Simulation summary

## dissociation of adsorbed HI into adsorbed H and I on Si-terminated Mo3Si(110) precovered with 6.7 I per nm², surface cell area 1.35 nm²
optB88-vdW//rev-vdW-DF2 results
remark: the same calculation in rev-vdW-DF2 missed its lab check on clean surfaces' barriers; any barrier to entering the layer is left out
saddle-point energy with respect to the gaseous reactant: 0.11 eV

## dissociation of adsorbed HCOOH into adsorbed HCO and adsorbed OH on Ru(0001) bearing 1.9 1,3-cyclohexadiene molecules per nm², 1.59 nm² cell, chd: 1,3-cyclohexadiene
RPBE//rev-vdW-DF2 results
remark: any barrier to entering the layer is left out
saddle-point energy with respect to the gaseous reactant: 0.60 eV

## bond scission in IrH(CO)4* to give IrH(CO)3* and CO* on Ir(111) with a pre-existing NH adlayer of density 5.8 nm⁻², surface cell area 1.03 nm²
rev-vdW-DF2 results
remark: this method missed its lab check on clean surfaces' barriers; the layer rearranges into a higher form than its reference, and a lower one may exist; an earlier saddle may be higher
saddle-point energy with respect to the gaseous reactant: -2.61 eV

## the reaction Mo(C6H6)2* → Mo(cyclo[CCHCHCHCHCH])(C6H6)* + H* on Si-terminated tetragonal MoSi2(112) precovered with 1.2 C6H6 per nm², 1.65 nm² cell
optB88-vdW//rev-vdW-DF2 results
remark: the same calculation in rev-vdW-DF2 missed its lab check on clean surfaces' barriers
saddle-point energy with respect to the gaseous reactant: -0.01 eV

## reaction Rh(cod)(Cp)* → Rh(cyclo[CCHCHCHCH])(cod)* + H* on Rh(211) precovered with 1.1 (Cp) per nm², 1.78 nm² cell, cod: 1,5-cyclooctadiene
RPBE//rev-vdW-DF2 results
saddle-point energy with respect to the gaseous reactant: 1.83 eV
TS energy shift, covered minus clean surface, gas-referenced: 1.17 eV

## the reaction WOF4* → WOF3* + F* on Si-terminated tetragonal WSi2(112) precovered with 18.5 W per nm², 1.24 nm² cell
rev-vdW-DF2 results
remark: this method missed its lab check on clean surfaces' barriers; the layer is metastable; only an estimate, as no saddle converged
saddle-point energy with respect to the gaseous reactant: -5.41 eV

## the reaction N2H4* → 2 NH2* on Mo(110) precovered with 1.7 C6H6 per nm², 1.75 nm² cell
r²SCAN+rVV10//rev-vdW-DF2 results
remark: the same calculation in rev-vdW-DF2 missed its lab check on clean surfaces' barriers; any barrier to entering the layer is left out
saddle-point energy with respect to the gaseous reactant: -1.17 eV

## reaction Si3H8* → SiH3SiH2* + SiH3* on Ni-terminated δ-Ni2Si(100) (axes b < a < c) precovered with 5.7 Cl per nm², surface cell area 1.05 nm²
optB88-vdW//rev-vdW-DF2 results
remark: the same calculation in rev-vdW-DF2 missed its lab check on clean surfaces' barriers; only an estimate, as no saddle converged
saddle-point energy with respect to the gaseous reactant: -0.59 eV